{"compound": "In₄N₃P", "space_group": "P3m1, trigonal", "system": "point defect Sn_In (site 2 of 4), 1 out of 16", "method": "DFT-LDA", "remark": "doubtful: it includes the strain energy of another functional's geometry", "substitution energy E_sub [eV]": 0.7}
{"compound": "BiGdO₄", "space_group": "C2/c, monoclinic", "system": "point defect Sb_Bi, 1 out of 4", "method": "GGA-PBEsol", "substitution energy E_sub [eV]": -2.0}
{"compound": "ScNi2B", "space_group": "P3212", "system": "Pt substituting for Ni, 1 in 18", "method": "GGA-PBEsol", "substitution energy E_sub [eV]": -0.7}
{"compound": "CaMn2SnO6", "space_group": "R3", "system": "Cd substituting for Mn (site 2 of 2), 1 in 8", "method": "r²SCAN+rVV10", "substitution energy E_sub [eV]": 1.7}